DFT results

Formula; Space group; Case; Theory; Remark; Result
amorphous In-Ga-Zn oxide (In:Ga:Zn = 3:1:1); -; "O atom (bonded to 2 In and 2 Zn; 3.25 Å from the defect) at interstitial H (charge +1; as a hydroxyl; nearest metals In at 2.5 Å, Ga at 2.6 Å, Zn at 2.6 Å, In at 2.6 Å and In at 2.7 Å)"; LAK on r²SCAN geometries; "such values missed their lab check; a learned potential made the glass"; ¹⁷O quadrupole coupling constant (C_Q) 2.27 MHz
beta-Ga2O3; -; F_O-In_Ga complex, charge +1, on the Ga site with 6 O at 1.94 to 2.07 Å and the O site with 3 Ga at 1.84 to 1.94 Å, atom: Ga with 3 O at 1.80 to 1.81 Å and 1 F at 1.93 Å, 1.9 Å from the defect; HSE06 ΔSCF on r²SCAN geometries; such values missed their lab check, which had only other elements; "gallium 2p core-electron binding energy minus its value at the same site in the defect-free lattice 1.08 eV; Ga 2p core-level shift with respect to the site-averaged pristine bulk value 1.13 eV"
ZrCp(NMe2)3 adsorbed on bare Ta(110); -; coverage 0.81 per nm², reacted: split into ZrC11H22N3 (on Ta) and H (on Ta), 2 C-H bonds opened and 1 Zr-C and 1 Zr-H bonds formed; r²SCAN+rVV10; "this method missed its lab check; other products may be lower"; E_ads for reactive adsorption from the gas phase (negative if exothermic) -5.84 eV
gas-phase formation of ZrH2F2 and SiH3F from ZrHF3 and SiH4 via ligand exchange; -; -; r²SCAN-D4//ωB97X-D3(BJ); "not checked against measurements; the saddle lies below the separated products"; H(TS) − H(separated reactants) at 298 K on the singlet (S = 0) surface 89.2 kJ mol⁻¹
one niobium atom adsorbed on a 1T-phase SnS2 monolayer; -; -; r²SCAN+rVV10; this method missed its lab check on metal adatoms; adsorption energy referenced to the isolated gas-phase atom (negative if bound) -5.765 eV
O vacancy filled by one H in amorphous In-Ga-Mg oxide, In:Ga:Mg atomic ratio 1:1:1; -; mean over sites, EF = Ec, versus ½O2 and ½H2; r²SCAN; "a learned potential made the glass; not checked against measurements; some of its traps are shallow in r2SCAN, and may ionise in a larger cell"; defect formation energy, q = -1 4.58 eV
Mg_Ga near the a-Al2O3/a-InGa3Zn2O8 interface; -; at a depth of 0.3 Å in amorphous InGa3Zn2O8 from interface 1, 4-fold coordinated by O; HISS; "one site in one model; the same calculation in HSE06 missed its lab check"; trap energy ET − EV for the 0/-1 transition, with respect to the a-InGa3Zn2O8 valence band 1.69 eV
zincblende GaAs; F-43m; Ta_Ga defect, charge 0, spin 1, about Td symmetry, nucleus: Ta with 4 As at 2.52 Å, part of the defect and with the most spin; DD-PBE0 on HSE06 geometries; "transition-metal guests' couplings missed their lab check; the orbital term is left out, and may be large; the isotropic part lacks core polarization"; tantalum-181 axial hyperfine constant (A∥ − a)/2 0.00 MHz
SiH3 adsorbed on Si-terminated C54-TiSi2(111) precovered with 6.6 I per nm²; -; 1.36 nm² cell; RPBE//rev-vdW-DF2; "the same calculation in rev-vdW-DF2 missed its lab check on clean surfaces; the surface itself rearranges"; "formation energy referenced to gas-phase SiH4 and H2 0.86 eV; change in adsorption energy relative to the clean surface (positive = weaker binding) 0.84 eV"
amorphous In-Ga-Zn-O (In:Ga:Zn = 1:4:1); -; "Ga atom (bonded to 4 O; 3.83 Å from the defect) at interstitial H (charge -1; as a hydroxyl; nearest metals Ga at 2.3 Å, Ga at 2.5 Å, Ga at 2.5 Å, Ga at 2.9 Å and In at 3.3 Å)"; LAK on r²SCAN geometries; "such values missed their lab check; a learned potential made the glass; metals trap two of the electrons, and in HSE06 such forms are almost never as stable as charge +1; includes a lasting rearrangement of the glass"; ⁷¹Ga quadrupole coupling constant (C_Q) 6.6 MHz
amorphous gallium-zinc oxide (1:2 Ga:Zn); -; "Zn atom (bonded to 5 O; to 4 O without the defect; 2.75 Å from the defect) at interstitial H (charge +1; as a hydroxyl; nearest metals Zn at 2.4 Å, Zn at 2.5 Å, Ga at 2.6 Å, Zn at 2.7 Å and Ga at 3.4 Å)"; r²SCAN; "not checked against measurements; a learned potential made the glass; includes a lasting rearrangement of the glass; without the cell's charged background, about 0.2 eV higher per unit of positive charge; with the core hole its sign may differ"; "initial-state contribution to the Zn 1s binding energy shift from the average over Zn atoms in the defect-free film 0.33 eV; initial-state zinc 1s core-electron binding energy minus that of the same atom without the defect 0.28 eV"
monoclinic HfO2(001) film on an amorphous SiO2 substrate; -; "O atom (bonded to 2 Si at 1.62 to 1.65 Å with an angle of 119°; 5.2 Å from the defect's centre; 1.2 Å into the amorphous SiO2 from the interface) at an O vacancy (charge -2; 2.5 Å into the monoclinic HfO2 from the interface) in a stack"; r²SCAN ΔSCF on HSE06 geometries; "atoms' shifts narrowly missed their lab check; one small model of the interface; includes this model's interface dipole"; O 1s BE shift vs. the mean BE inside defect-free m-HfO2 0.90 eV